First-principles data

bare (110) face of molybdenum, H2 adsorbed on a full inhibitor layer of N,N-dimethylaniline (bound by PhNMe2 → C8H10N* + ½ H2; 2.0 per nm²), 1.54 nm² cell, gas at 10 Pa | transition-state theory on rev-vdW-DF2//r2SCAN+rVV10 (remark: r2SCAN+rVV10 missed its lab check on layers' densities and losses) | log10 of the equilibrium fractional coverage by the intact molecule, ignoring reactions (250 °C): -7.2
H-terminated Co(0001) with one H atom in every fcc hollow, reaction Ru(EtCp)2 → C14H17Ru* + H* (by C-H scission; Ru(EtCp)2 = bis(ethylcyclopentadienyl)ruthenium), 0.84 nm² cell, gas at 10 Pa | transition-state theory on r2SCAN+rVV10 (remark: this method missed its lab check on sticking probabilities; another reaction may be faster; assumes that the H is carried off; crowded by its periodic images) | log10 of the net rate per site in s⁻¹, ignoring competing reactions (150 °C): -12.1 | log10 of the net rate per site in s⁻¹, ignoring competing reactions (250 °C): -10.0 | log10 of the net rate per site in s⁻¹, ignoring competing reactions (350 °C): -8.5 | log10 of the net rate per site in s⁻¹, ignoring competing reactions (450 °C): -7.4
bare (111) face of copper, reaction C4H9S* → C4H8S + H* at a full inhibitor layer of diethyl sulfide (bound by Et2S → C4H9S* + ½ H2; 2.7 per nm²), 1.48 nm² cell | transition-state theory on optB88-vdW//r2SCAN+rVV10 (remark: r2SCAN+rVV10 missed its lab check on layers' densities and losses; faster ways of decomposing weren't searched) | log10 of the net rate per site in s⁻¹, ignoring competing reactions (150 °C): -0.4 | log10 of the net rate per site in s⁻¹, ignoring competing reactions (250 °C): 2.2 | log10 of the net rate per site in s⁻¹, ignoring competing reactions (350 °C): 4.0 | log10 of the net rate per site in s⁻¹, ignoring competing reactions (450 °C): 5.3
amorphous Si3N4 with 4.3 NH2 and 4.3 NH per nm², reaction NH2* + OctPO3H2 → C8H18O3P* + NH3 (OctPO3H2 = octylphosphonic acid), 2.33 nm² cell, gas at 10 Pa | transition-state theory on r2SCAN+rVV10 (remark: this method missed its lab check on sticking probabilities; its edge-sharing tetrahedra may be unusually reactive; one patch of a glass that a learned potential made; the slab has a lower form) | log10 of the prefactor of the reaction from the adsorbed state in s⁻¹ (250 °C): 11.7 | log10 of the rate constant of the reaction from the adsorbed state in s⁻¹ (250 °C): 4.7 | log10 of the reaction probability per collision (250 °C): -0.1
bare Ru(0001), reaction Hf(NMe2)4 → Hf(NMe2)3* + NMe2* (Hf(NMe2)4 = tetrakis(dimethylamido)hafnium) at a full inhibitor layer of octylphosphonic acid (bound by OctPO3H2 → PC8H18O3* + ½ H2; 5.7 per nm²), less one molecule per cell,, 1.57 nm² cell, gas at 10 Pa | transition-state theory on rev-vdW-DF2//r2SCAN+rVV10 (remark: not checked against measurements; a surface atom is drawn up, over an unknown barrier; from a constrained structure, not a true saddle; the final products' energy is unknown; the reference layer relaxed to a lower form; with estimated vibrations) | log10 of the net rate per site in s⁻¹, ignoring competing reactions (150 °C): -105.1 | log10 of the net rate per site in s⁻¹, ignoring competing reactions (250 °C): -86.3 | log10 of the net rate per site in s⁻¹, ignoring competing reactions (350 °C): -73.5
bare TiN(100) surface, reaction MoO2Cl2 → MoO2Cl* + Cl* at a full inhibitor layer of benzaldehyde (bound by benzaldehyde → benzaldehyde*; 2.2 per nm²), 1.78 nm² cell | r2SCAN+rVV10 (remark: not checked against measurements; its electronic state is in doubt; other bonds change too; the inhibitors move aside, over an unknown barrier) | reaction energy (from the separated reactants to the adsorbed products): -3.68 eV
bare (110) face of tungsten, reaction [C4H9S]* + MoCl5 → Cl* + [C4H9S]MoCl4 at a full inhibitor layer of butanethiol (bound by BuSH → C4H9S* + ½ H2; 6.1 per nm²), 1.48 nm² cell | r2SCAN+rVV10 | reacting Mo-S distance at the transition state: 3.07 Å | reacting Mo-Cl distance at the transition state: 3.53 Å | reacting Cl-W distance at the transition state: 2.39 Å
OH-terminated amorphous HfO₂ (6.7 OH nm⁻²), reaction O-[C6H12BO2]* + Hf(NMe2)4 → O-Hf(NMe2)3* + [C6H12BO2]NMe2 (Hf(NMe2)4 = tetrakis(dimethylamido)hafnium) at a full inhibitor layer of pinacolborane (bound by HBpin + H* → BC6H12O2* + H2; 3.3 per nm²), 1.19 nm² cell, gas at 10 Pa | transition-state theory on r2SCAN+rVV10 (remark: not checked against measurements; from a constrained structure, not a true saddle; one patch of a glass that a learned potential made; with estimated vibrations) | log10 of the prefactor of the reaction from the adsorbed state in s⁻¹ (250 °C): 7.5 | log10 of the rate constant of the reaction from the adsorbed state in s⁻¹ (250 °C): -56.6
bare CoSi2(111), ending in a Si-Co-Si trilayer, tricarbonyl(trimethylenemethane)ruthenium adsorbed on a full inhibitor layer of (dimethylamino)trimethylsilane (bound by SiMe3(NMe2) → SiC5H14N* + H*; 2.7 per nm²), less one molecule per cell,, 1.10 nm² cell | r2SCAN+rVV10 (remark: not checked against measurements) | molecular adsorption energy (negative if bound): -0.70 eV
OH-terminated amorphous SiO₂ (4.1 OH nm⁻²), reaction O-[C3H9Si]* + Mn(iPr-amd)2 → O-Mn(iPr-amd)* + [C3H9Si]iPr-amd (Mn(iPr-amd)2 = bis(N,N'-diisopropylacetamidinato)manganese) at a full inhibitor layer of (dimethylamino)trimethylsilane (bound by SiMe3(NMe2) + H* → SiC3H9* + C2H7N; 2.8 per nm²), less one molecule per cell,, 1.45 nm² cell, gas at 10 Pa | transition-state theory on ωB97M-V//r2SCAN+rVV10 (remark: not checked against measurements; a higher saddle may lie on the way; an unconfirmed saddle; crowded by its periodic images; one patch of a glass that a learned potential made; the slab has a lower form; with estimated vibrations) | log10 of the net rate per site in s⁻¹, ignoring competing reactions (150 °C): -27.1 | log10 of the net rate per site in s⁻¹, ignoring competing reactions (250 °C): -23.0 | log10 of the net rate per site in s⁻¹, ignoring competing reactions (350 °C): -20.3
amorphous Al2O3 with 7.2 OH per nm², reaction [C6H5O3P]H* + MoCl5 → [C6H5O3P]MoCl4* + HCl at a full inhibitor layer of phenylphosphonic acid (bound by PhPO3H2 + OH* → PC6H6O3* + H2O; 3.6 per nm²), 1.11 nm² cell, gas at 10 Pa | transition-state theory on r2SCAN+rVV10 (remark: not checked against measurements; a chelated product may be lower; one patch of a glass that a learned potential made; the slab has a lower form; with estimated vibrations) | log10 of the net rate per site in s⁻¹, ignoring competing reactions (250 °C): -13.7 | log10 of the net rate per site in s⁻¹, ignoring competing reactions (400 °C): -11.2 | log10 of the net rate per site in s⁻¹, ignoring competing reactions (550 °C): -9.6
AlN(0001), with NH2 on three in four of the top Al atoms and NH3 on the rest, carrying the product of N-H* + MoO2(acac)2 → N-MoO(OH)(acac)2*, reaction MoO(OH)(acac)2* + H2 → MoHO(OH)(acac)* + Hacac, 1.00 nm² cell | optB88-vdW//r2SCAN+rVV10 (remark: not checked against measurements; the polar slab has an unscreened field; the precursor's own reaction is doubtful) | reaction energy (from the separated reactants to the adsorbed products): 0.00 eV | reaction energy (from the separated reactants to the separated products): 1.10 eV | desorption energy of the gaseous product: 1.10 eV
OH-terminated a-WO₃ (4.1 OH/nm²) as a model for tungsten native oxide, reaction C4H10O3P* + H* → C4H10 + HO3P* at a full inhibitor layer of butylphosphonic acid (bound by BuPO3H2 + OH* → PC4H10O3* + H2O; 1.4 per nm²), 1.46 nm² cell | transition-state theory on optB88-vdW//r2SCAN+rVV10 (remark: r2SCAN+rVV10 missed its lab check on layers' densities and losses; a lower path may exist; one patch of a glass that a learned potential made; other bonds change too; with estimated vibrations) | log10 of the net rate per site in s⁻¹, ignoring competing reactions (150 °C): -19.0 | log10 of the net rate per site in s⁻¹, ignoring competing reactions (250 °C): -12.9 | log10 of the net rate per site in s⁻¹, ignoring competing reactions (350 °C): -8.7 | log10 of the net rate per site in s⁻¹, ignoring competing reactions (450 °C): -5.7
wurtzite CoO(0001) with 5.7 bridging OH per nm² (a model of cobalt's native oxide), reaction Ru(tmm)(CO)3 → C7H5O3Ru* + H* (by C-H scission, and then H2O leaves to the gas; Ru(tmm)(CO)3 = tricarbonyl(trimethylenemethane)ruthenium) at a full inhibitor layer of aniline (bound by aniline + OH* → C6H6N* + H2O; 3.6 per nm²), less one molecule per cell,, 1.40 nm² cell | r2SCAN+rVV10 (remark: an unconfirmed saddle) | reacting H-O distance at the transition state: 1.13 Å | reacting C-Co distance at the transition state: 2.10 Å | reacting C-H distance at the transition state: 1.58 Å | reacting O-Co distance at the transition state: 2.73 Å